First-principles data

When orthorhombic InMg₅La₆ (space group Cmmm, #65) is calculated with r2SCAN, the shear modulus of elasticity is 20.4 GPa, the Young's modulus E is 51.4 GPa, the Poisson's ratio is 0.26, the density ρ is 4.72 g/cc, the modulus of hydrostatic compression is 36.0 GPa and the universal elastic anisotropy index is 3.1. We ran r2SCAN+rVV10 on rhombohedral UBi₃Rb₃S₈ (space group R3̄m, #166) and found that its mean atomic volume is 30.0 Å³ per atom. When monoclinic MgTlPS₄ (space group P2₁/m, #11) is calculated with r2SCAN, the VB1–VB2 splitting is 0.06 eV. When tetragonal IrAg₂F₆ (space group P4₂/mnm, #136) is calculated with HSE06, the theoretical minimum vertical gap between the valence and conduction bands is 1.82 eV.